Calculated properties

1. Ta2Te3 (C2/m): r2SCAN+rVV10 net magnetic moment μ 0.00 μB/atom
2. orthorhombic SbScTe$_3$ (Pnma, orthorhombic): HSE06+D3 net magnetic moment μ 0.00 μB/atom